Calculations on a Ga atom (bonded to 4 O; 3.67 Å from the defect) at an O vacancy (charge 0; the missing O was bonded to 2 In and 1 Ga; nearest metals In at 1.5 Å, Ga at 1.9 Å, Zn at 3.0 Å, In at 3.1 Å and Ga at 3.4 Å) in reduced-density amorphous InGaZnO4 (ρ = 4.75 g cm⁻³) with r2SCAN (remark: not checked against measurements; a learned potential made the glass; includes a lasting rearrangement of the glass; with the core hole its sign may differ) yield an initial-state Ga 1s core-level binding energy shift relative to the Ga average in the defect-free film of -0.11 eV and an initial-state ΔBE(Ga 1s) vs. the same atom without the defect of -0.48 eV.